1. SrCa₂F₆ in I4/mmm: DFT-r2SCAN energy above hull 14 meV/atom, cohesive energy 5.48 eV/atom, density 3.63 g/cm³
2. KNd₂CuS₄ in Cmcm, at 300 K: DFT-r2SCAN frequency below which heat is carried (50%) 43 cm-1, frequency below which heat is carried (90%) 100 cm-1